[r²SCAN ΔSCF on HSE06 geometries] orthorhombic-phase (100) Hf0.5Zr0.5O2 on top of a-SiO2, Zr atom (bonded to 2 H at 1.89 to 1.91 Å and 6 O at 2.06 to 2.42 Å; bonded to the added H; 1.5 Å into the orthorhombic Hf0.5Zr0.5O2 from the interface) at an O vacancy with added 2 H (charge 0; 0.9 Å into the orthorhombic Hf0.5Zr0.5O2 from the interface) in a stack (remark: atoms' shifts narrowly missed their lab check; one small model of the interface; the alloy is an ordered stand-in): core-level Zr 3d binding-energy shift (relative to the mean line inside the orthorhombic Hf0.5Zr0.5O2 without the defect) = -0.50 eV
[r²SCAN ΔSCF] TiN(111)/Hf0.5Zr0.5O2/TiN(111) heterostructure with an orthorhombic Hf0.5Zr0.5O2 layer, Zr atom (bonded to 6 O at 2.07 to 2.31 Å and 1 F at 2.16 Å; bonded to the added F; 2.8 Å into the orthorhombic Hf0.5Zr0.5O2 from the electrode's outer plane that the polarization points towards) at interstitial F (1.1 Å outside the electrode's outer plane that the polarization points towards) in a stack (remark: atoms' shifts narrowly missed their lab check; one small model of the interface; the stack's own moments are left out; without the defect, a final state screened by an electron from the metal, up to 1 eV under the poorly screened one; a final state screened by an electron from the metal, up to 1 eV under the poorly screened one): core-level Zr 3d binding-energy shift (relative to the same atom without the defect) = 0.52 eV
[HSE06 ΔSCF] Si(001)/SiO2/ZrO2 stack, Zr atom (bonded to 5 O at 1.98 to 2.20 Å; 8.6 Å from the defect's centre; 0.7 Å into the amorphous SiO2 from the SiO2/ZrO2 interface nearest the channel's upper face) at interstitial H (charge +1; 0.9 Å into the Si from the Si/SiO2 interface at the channel's upper face) in a stack (remark: atoms' shifts narrowly missed their lab check; one small model of the interface; a final state kept from drawing electrons into an empty level; without the defect, a final state kept from drawing electrons into an empty level): core-level Zr 3d binding-energy shift (relative to the same atom without the defect) = 0.08 eV
[PBEsol ΔSCF on r²SCAN geometries] monoclinic ZrO2 in P21/c, N on O's site next to Ti on Zr's site, charge -1, on the O site with 4 Zr at 2.15 to 2.27 Å, atom: Zr with 6 O at 2.06 to 2.28 Å and 1 N at 2.17 Å, 2.2 Å from the defect (remark: such values missed their lab check, which had only other elements): core-level Zr 3d binding-energy shift (relative to the perfect crystal) = -0.57 eV
[PBEsol ΔSCF on r²SCAN geometries] α-aluminum(III) oxide, Hf incorporated on the Al sublattice complexed with Zr incorporated on the Al sublattice (HfAl–ZrAl), charge -2, atom: Zr with 6 O at 2.13 to 2.26 Å, 1 Hf at 2.52 Å and 1 Al at 2.70 Å, part of the defect (remark: such values missed their lab check, which had only other elements): core-level Zr 3d binding-energy shift (relative to Zr on Al's site at charge +1) = -6.01 eV